{"formula": "bilayer of α-In2Se3 (fourfold side up) on α-In2Se3 (fourfold side down) midway between AbBcA BaCcB and AbBcA CbAaC stacking", "case": "sites lettered from the bottom, anions in capitals", "xc": "rev-vdW-DF2", "remark": "not checked against measurements; a layer's own planes slip at some shifts, so it may keep its form only by symmetry; sensitive to the choice of valence shells", "energy relative to AbBcA BaCcB stacking [meV per unit cell]": 23.88, "interlayer spacing between the facing atomic planes [Å]": 3.077}